First-principles data

| Formula | Symmetry | System | experiment | Method | Result |
|---|---|---|---|---|---|
| AlScLa2O6 | P4/mmm, #123 | external pressure of 4.5 GPa | - | DFT (PBEsol) | lattice constant a 3.897 Å; lattice constant c 7.670 Å; density 6.355 g/cm³; mean distance to the nearest neighbour 2.054 Å; shortest distance from La to its first shell of neighbours 2.693 Å; longest distance from La to its first shell of neighbours 2.775 Å |
| SnGeSi6 | P-42m, #111 | external pressure of 3 GPa | - | DFT (PBEsol) | lattice constant a 5.531 Å; lattice constant c 5.538 Å; density 3.527 g/cm³; mean distance to the nearest neighbour 2.374 Å; shortest distance from Si to its first shell of neighbours 2.350 Å; longest distance from Si to its first shell of neighbours 2.504 Å |
| ScAlO3 | R3c | - | ScAlO3 (perovskite, Pnma): density 4.28 g/cm³ | DFT (PBEsol) | lattice constant a 5.073 Å; lattice constant c 13.20 Å; density 4.062 g/cm³; mean distance to the nearest neighbour 1.917 Å; shortest distance from Sc to its first shell of neighbours 2.055 Å; longest distance from Sc to its first shell of neighbours 2.186 Å |
| WTiO4 | Pmn21 | +1% biaxial strain in the (001) plane | - | r2SCAN meta-GGA | lattice constant a 2.884 Å; lattice constant b 9.645 Å; lattice constant c 4.718 Å; density 7.484 g/cm³; mean distance to the nearest neighbour 1.947 Å; shortest distance from Ti to its first shell of neighbours 1.903 Å |